DFT results

formula & symmetry & functional & remark & excess enthalpy over a mechanical mixture of Aea2 CaO$_{3}$ and Aea2 MgO$_{3}$ [meV/atom] \\
\hline
CaMgO6 & C2 & RPA@r2SCAN & - & -14.35 \\
CaMg$_{3}$O$_{12}$ & C2 & PBEsol+D3(BJ) & doubtful: it includes the strain energy of another functional's geometry & -2.776 \\